Simulation summary

isolated slab with 6 metal-atom layers built from bulk ferroelectric Pca21 Hf0.5Zr0.5O2 in the (111) orientation, polar axis c, Hf and Zr in alternate planes, with 1 × (OH⁻ added on the positive face and H⁺ added on the negative face), doped with 1 Si for Hf per 45 Å² cell, dopants in the outermost cation layer at the polarization's positive face by LDA on r2SCAN+rVV10 geometries (remark: the same calculation in r2SCAN+rVV10 missed its lab check) -> seg. energy vs. mid-slab position (negative = favourable) -1.411 eV per Si